DFT results

crystal	symmetry	theory	remark	formation energy [eV per atom]	observed
ScAuO2 (scandium gold oxide)	P63/mmc	HSE06	-	-2.33	-
NbSi5C6	P3m1	HSE06	doubtful: it includes the strain energy of another functional's geometry	-0.13	-
intermetallic BaCaZn2Al2	P-3m1	AM05	-	-0.21	-
LuSbO4	I41/a	PBEsol	-	-2.37	-
Hf2SSe3	Pm	r2SCAN	doubtful: it includes the strain energy of another functional's geometry	-1.62	-
MgSe (magnesium selenide)	P42/mnm	PBEsol	-	-1.19	MgSe (phase not stated): formation enthalpy = -65.2 kcal/mol (298 K)
intermetallic Y2Rh	Fm-3m	PBEsol	-	-0.52	-
CdZn3STe3	Cm	HSE06	-	-0.66	-
intermetallic YAuSn	P63mc	optB86b-vdW	-	-0.88	-
Sn2K2PSb	P3m1	HSE06	-	-0.35	-
intermetallic Ca4Pt	Pm-3m	r2SCAN	-	-0.47	-
TaB2F8	C2/m	rVV10	-	-2.37	-